First-principles data

* SnSr₂Sb₂ (Immm, orthorhombic), on the lattice of Sr2SnBi2: HSE06 hybrid DFT calculated band-gap energy 0.0 eV
* CuCsC₂ (P4/mmm, tetragonal): DFT (PBEsol) conduction-band effective mass 0.44 m0
* hexagonal perovskite NiBaO₃, +1% biaxial strain in the (0001) plane: M06-SX calculated band-gap energy 3.8 eV
* Ca3MgMo4O16 (C2): r2SCAN meta-GGA (remark: doubtful) conduction-band effective mass 5.02 m0
* In₂TlRbICl₃ (Pm, monoclinic): DFT (PBEsol) mean atomic volume 35 Å³ per atom
* PbSi7C2 (Cm): rVV10 (remark: doubtful: it includes the strain energy of another functional's geometry) heat of formation 0.4 eV per atom
* Sn₂IrLa (Cmcm, orthorhombic): DFT (PBEsol) minimum optical phonon frequency ω_min at the Γ point (imaginary modes negative) -40.46 1/cm
* Ga₆NP₅ (P3m1, trigonal), +0.5% biaxial strain in the (0001) plane: HSE06 hybrid DFT calculated minimum vertical band gap 0.448 eV